## clean Mo(110), surface Mo atom (bonded to 10 Mo, and to Si of the adsorbate; level with the adsorbate-free surface's top heavy atom; one of 2 alike) beside reacted SiH3Cl (split into SiH2 (on Mo), H (on Mo) and Cl (on Mo)), surface coverage 0.89 nm⁻²
r2SCAN on r2SCAN+rVV10 geometries results
remark: other products may be lower
Bader charge on Mo in the ground state: 0.01 e
QTAIM charge of Mo in the presence of the core hole, including the hole's charge: -0.47 e
initial-state ΔBE(Mo 3d5/2) range across like atoms (max − min): 0.21 eV